DFT results

* Y2GeSiO7 (Cm): SevenNet-0 (machine-learned potential) Hill-averaged shear modulus G_H 49.45 GPa, Young's modulus (Voigt–Reuss–Hill average) 131.6 GPa
* In2GaPAs2 (Imm2): PET-OMat-S (machine-learned potential) Hill-averaged shear modulus G_H 30.34 GPa, Young's modulus (Voigt–Reuss–Hill average) 76.84 GPa, highest phonon frequency at q = 0 for the cell used in the calculation 305.3 1/cm, excess enthalpy over a mechanical mixture of Imm2 Ga3PAs2 and Imm2 In3PAs2 16.32 meV atom⁻¹, polycrystalline Poisson's ratio ν (Hill average) 0.266, H_V (empirical estimate) 4.581 GPa
* HfZrTiGeO8 (P2): SevenNet-0 (machine-learned potential) Hill-averaged shear modulus G_H 38.76 GPa, Young's modulus (Voigt–Reuss–Hill average) 108.1 GPa, highest phonon frequency at q = 0 for the cell used in the calculation 804.9 1/cm, excess enthalpy over a mechanical mixture of P2 HfZrTi2O8 and P2 HfZrGe2O8 4.092 meV atom⁻¹, polycrystalline Poisson's ratio ν (Hill average) 0.395, speed of sound (longitudinal, polycrystalline) 6.336 km/s
* Zn2PBr (P3m1): PBE+D3(BJ) (remark: doubtful) Hill-averaged shear modulus G_H 7.06 GPa, Young's modulus (Voigt–Reuss–Hill average) 19.90 GPa, elastic modulus C11 73.66 GPa, elastic modulus C12 68.22 GPa, elastic modulus C13 10.10 GPa, elastic modulus C33 44.74 GPa